Calculated properties

- alpha-GeTe in R3m, +1% uniaxial strain along [1-100]: LDA elastic strain energy 0.633 meV per atom, longitudinal stress in uniaxial tension (+) or compression (−) 0.765 GPa
- diamond (C), uniaxial strain ε = -2.4% along [111]: LCBOP (force field) elastic strain energy 13.76 meV per atom, longitudinal stress in uniaxial tension (+) or compression (−) -34.34 GPa
- monoclinic LiC2O2 in C2/m, #12, +2% biaxial strain in (010), no Poisson relaxation: mBEEF elastic strain energy 1.875 meV per atom, mean in-plane stress (negative in compression) 2.600 GPa
- monoclinic ordered In0.8Al0.2Sb0.6P0.4 in Cm, #8, under biaxial strain of +1% in the (001) plane: PBEsol elastic strain energy 1.417 meV per atom, mean in-plane stress (negative in compression) 0.762 GPa
- tetragonal Zn3SSe2 in I-4m2, #119, under biaxial strain of +0.8% in the (001) plane: r²SCAN elastic strain energy 0.663 meV per atom, mean in-plane stress (negative in compression) 0.689 GPa
- tetragonal ordered CdS0.2Te0.8 in I-4, #82, applied [001]–[110] shear of +1.12%: Stillinger-Weber (force field) elastic strain energy 0.335 meV per atom, shearing stress 0.310 GPa
- ZnZrF6 in R-3, +0.8% uniaxial strain along [0001]: PBEsol elastic strain energy 0.154 meV per atom, longitudinal stress in uniaxial tension (+) or compression (−) 0.384 GPa
- tetragonal ordered BaSe0.75Te0.25 in I4/mmm, #139, +1% axial strain along [110] at fixed cross-section: PBEsol elastic strain energy 0.721 meV per atom, longitudinal stress in uniaxial tension (+) or compression (−) 0.622 GPa
- chalcopyrite MgGeP2, uniaxial strain ε = +1.6% along [001]: r2SCAN+D3(BJ) elastic strain energy 0.772 meV per atom, longitudinal stress in uniaxial tension (+) or compression (−) 0.731 GPa
- tetragonal ZrS in P4/nmm, #129, +2% biaxial strain in (001), no Poisson relaxation: PBEsol elastic strain energy 15.47 meV per atom, mean in-plane stress (negative in compression) 6.700 GPa
- tetragonal B2NP in P-4m2, #115, uniaxial strain ε = +2% along [001]: r2SCAN+D4 elastic strain energy 5.041 meV per atom, longitudinal stress in uniaxial tension (+) or compression (−) 9.657 GPa
- monoclinic Cd2HgSeTe2 in Cm, #8, applied [001]–[010] shear of +1.12%: LDA elastic strain energy 0.250 meV per atom, shearing stress 0.233 GPa